When TiSi3C4 (P3m1) is calculated with WC, the calculated direct band gap is 1.322 eV.
When MgPb5ZnTe7 (R3m) (same cell size and shape as MgCd5ZnTe7) is calculated with GGA-PBEsol (remark: doubtful: the gap is so narrow that the bands may be crossed or inverted), the calculated direct band gap is 0.482 eV.
When Ga3NP2 (C222) (on the lattice of Al3NP2) is calculated with TM, the calculated direct band gap is 0.247 eV.
We ran GGA-PBEsol on ZnHfN2 (P3m1) (+3% uniaxial deformation along [0001]) and found that its calculated direct band gap is 2.319 eV.
When Li2MgZnN2 (R3m) is calculated with r2SCANh, the calculated direct band gap is 2.631 eV.
We ran HSE06 on Cs2PbCl2At2 (I4/mmm) (at 1.5 gigapascals) and found that its calculated direct band gap is 2.904 eV.
When GaAl3BP5 (R3m) (on the lattice of GaAl3BAs5) is calculated with HSE06, the calculated direct band gap is 1.353 eV.
We ran r2SCAN+D3(BJ) on SrCd2F6 (P-31m) and found that its calculated direct band gap is 5.071 eV.
We ran HSE06 on Ba4SbTe2I (I4/mmm) and found that its calculated direct band gap is 1.266 eV.
We ran HISS+SOC on In2Al3As3Sb2 (R3m) and found that its calculated direct band gap is 0.283 eV.
When ZnPbO3 (R-3) is calculated with HISS, the calculated direct band gap is 2.174 eV.
We ran evGW@r2SCAN on Cs3KAg4O4 (P1) and found that its calculated direct band gap is 3.320 eV.